Calculated properties

At the r²SCAN level, a sheet of CrPS3Te in C2/m (2 layers) shows a CBM effective mass of 0.42 m_e. At the LDA level, W2TiMoTe8 in P1 shows an average DOS within approximately ±0.4 eV of the Fermi level of 0.475 states/eV per atom. At the r²SCAN level, CdBaOS in P63mc, no. 186 shows a calculated smallest valence-to-conduction band gap at the same k-point of 2.402 eV. According to r²SCAN, a (110) film of YPdNiIn (about 9 Å thick, with Tl for the outermost In) has an average DOS within approximately ±0.2 eV of the Fermi level of 0.553 states/eV per atom. According to GGA-PBEsol, LaY3In2 in Pmc21 has a cell volume per atom of 28.1 Å³/atom. At the vdW-DF level, tin substituting for bismuth (SnBi) in BiCa2SbO6 in R3, no. 146 (site fraction 1/4) shows a calculated largest energy gap near the Fermi level of 1.347 eV and a calculated HOMO-LUMO energy gap ΔEHL of 0.136 eV. According to rMS-RPBEl, a neutral missing tellurium atom (VTe) (site 2 of 5) in lanthanum telluride (La2Te5) in Cmcm, no. 63 (28-site supercell, μ_La at the La-rich limit) (remark: doubtful: it includes the strain energy of another functional's geometry) has a defect formation enthalpy ΔHf of 0.96 eV. At the HISS level, a neutral S vacancy (site 4 of 4) in a sheet of Hf3PtS8 (36-atom cell) (remark: doubtful) shows an ionisation energy of 7.14 eV. At the AM05 level, manganese substituting for cobalt (MnCo) (site 1 of 2) in CoLiSO4F in P-1, no. 2 (site fraction 1/4) shows a calculated HOMO-LUMO energy gap ΔEHL of 0.000 eV. According to r²SCAN, gallium substituting for zinc (GaZn) (site 1 of 2) in cadmium zinc selenide (CdZn2Se3) in P3m1, no. 156 (site fraction 1/8) has an a of 4.140 angstrom, a unit-cell edge length c of 10.19 angstrom, an average nearest-neighbor distance at the 4-coordinate dopant site of 2.556 angstrom and an atomic volume change ΔΩ/Ω0 of 1.859 %. According to GGA-PBEsol, indium substituting for silicon (InSi) (site 1 of 3) in yttrium iron platinum silicide (Y2FePt3Si4) in C222, no. 21 (site fraction 1/12) has a substitutional energy of 1.29 eV. At the v2-sregTM level, a (11-20) film of AuBi2As (about 10 Å thick (on the ordered crystal's own axes), with Ag for the outermost Au) shows an average DOS within approximately ±0.2 eV of the Fermi level of 0.417 states/eV per atom. According to LDA, the (010) surface of SrVO3 in P21/m (4.0 Å film) (remark: doubtful: it includes the strain energy of another functional's geometry) has a surface energy γ of 0.80 J/m^2. According to optPBE-vdW, As substituting for Ge in chalcopyrite CdGeP2 in I-42d (1 in 8) has a substitutional energy of 1.27 eV. According to BEEF-vdW, a sheet of In8TeS2Se5 in Pm (1 layer) (remark: doubtful) has an electron affinity of 4.53 eV. At the HSE level, Ga8As5Sb3 in Pmm2 shows a calculated largest energy gap near the Fermi level of 0.671 eV and a calculated HOMO-LUMO energy gap ΔEHL of 0.671 eV. According to r²SCAN, Hf substituting for Ca in CaAg2Sn in Pmmn (1 in 8) has an average DOS within approximately ±0.4 eV of the Fermi level of 0.277 states/eV per atom. According to r²SCAN, arsenic substituting for germanium (AsGe) in Sn2GeSi2 in P-1, no. 2 (site fraction 1/6) has a substitutional energy of 0.38 eV. According to rVV10, Cl substituting for Se (next to 3 Zr) in ZrPtSe2Te2 in P3m1 (1 in 8) has an average DOS within approximately ±0.4 eV of the Fermi level of 0.341 states/eV per atom. At the GGA-PBEsol level, Sc8Ta in I4/mmm shows a lowest zone-center optical phonon frequency (negative if imaginary) of 106.8 cm⁻¹. According to r2SCAN+rVV10, tellurium substituting for iodine (TeI) (next to 3 Cs, 1 In and 2 Rb) in cesium rubidium indium iodide (Cs2RbInI4) in P2/m, no. 10 (site fraction 1/16) (remark: doubtful: it includes the strain energy of another functional's geometry) has a substitutional energy of 2.18 eV. According to r²SCAN, the (11-20) facet of titanium tungsten aluminum carbide (Ti3WAl2C2) in P3m1, no. 156 (6.0 Å thick layer) has a surface energy γ of 2.65 J/m^2. According to r²SCAN, a neutral missing yttrium atom (VY) (site 1 of 2) in yttrium zinc selenide (Y6ZnSe5) in C2/m, no. 12 (36 atoms/cell) has an average DOS within approximately ±0.4 eV of the Fermi level of 0.354 states/eV per atom. According to rev-vdW-DF2, the (001) surface of BaSiSe3 in C2/m (5.3 Å film) has an ionisation energy of 5.41 eV.